Calculated properties

BiInS2 in P63/mcm, gap: HSE06, wavelength: 200, period: 104, width: 31, height: 155 by Meep, on r2SCAN+rVV10 => wire-grid extinction ratio at 200 nm 26.1 dB, wire-grid transmittance at 200 nm 28 %